First-principles data

We ran r2SCAN on MgHf5Pd6 [Immm] and found that its DOS at the Fermi level is 0.70 per eV per atom.
We ran r2SCAN on Sc2Zn2Ga3 [Cmcm] and found that its DOS at the Fermi level is 0.31 per eV per atom.
We ran r2SCAN on monoclinic Hf2ZnAl2 [C2/m] and found that its DOS at the Fermi level is 0.51 per eV per atom.
When hexagonal LaMgRu [P-62m] is calculated with r2SCAN, the DOS at the Fermi level is 0.68 per eV per atom.
We ran r²SCAN+U on Ni2O(PO4) [Pnma] and found that its DOS at the Fermi level is 0.19 per eV per atom.
We ran r2SCAN on orthorhombic La2RhP [Amm2] and found that its DOS at the Fermi level is 0.18 per eV per atom.
When tetragonal V2MoMn3 [P4/mmm] is calculated with r2SCAN, the DOS at the Fermi level is 0.81 per eV per atom.
We ran r2SCAN on tetragonal BaLa4Mg5 [P4/mmm] and found that its DOS at the Fermi level is 0.93 per eV per atom.
We ran r2SCAN on Ag5OF5 [C2/m] and found that its DOS at the Fermi level is 0.30 per eV per atom.
When Mg2Pt2Zn [Immm] is calculated with r2SCAN, the DOS at the Fermi level is 0.29 per eV per atom.
We ran r2SCAN on monoclinic Sr3Pt2Ge4 [C2/m] and found that its DOS at the Fermi level is 0.39 per eV per atom.
We ran r2SCAN on trigonal Ca4Mg3In2 [P-3m1] and found that its DOS at the Fermi level is 0.62 per eV per atom.
When tetragonal CaYMgAl [P4mm] is calculated with r2SCAN, the DOS at the Fermi level is 0.66 per eV per atom.
When hexagonal Zr2ZnN [P63/mmc] is calculated with r2SCAN, the DOS at the Fermi level is 0.38 per eV per atom.
When rhombohedral La3SeS3 [R-3] is calculated with r²SCAN+rVV10, the DOS at the Fermi level is 0.43 per eV per atom.
When La2Al3Sn [Pmm2] is calculated with r2SCAN, the DOS at the Fermi level is 0.41 per eV per atom.
We ran r2SCAN on FeNi6Rh [P-6m2] and found that its DOS at the Fermi level is 0.93 per eV per atom.
We ran r2SCAN on hexagonal DyMnGa [P-62m] and found that its DOS at the Fermi level is 0.42 per eV per atom.
When orthorhombic PdAg14Au [Amm2] is calculated with r2SCAN, the DOS at the Fermi level is 0.30 per eV per atom.
When Dy3Cu4Ge4 [Immm] is calculated with r2SCAN, the DOS at the Fermi level is 0.19 per eV per atom.
When hexagonal CaLaPd2Pt6B2 [P6/mmm] is calculated with r2SCAN, the DOS at the Fermi level is 0.24 per eV per atom.
We ran r2SCAN on Cr2FeIr6 [Fmmm] and found that its DOS at the Fermi level is 0.73 per eV per atom.
We ran r2SCAN on orthorhombic SrAg2Zn [Pnma] and found that its DOS at the Fermi level is 0.45 per eV per atom.
When orthorhombic Y4Co3Cu [Pmm2] is calculated with r2SCAN, the DOS at the Fermi level is 0.56 per eV per atom.